Simulation summary

[DFT-r2SCAN] Y2IrPd (Fm-3m): formation energy from the elements = -0.92 eV per atom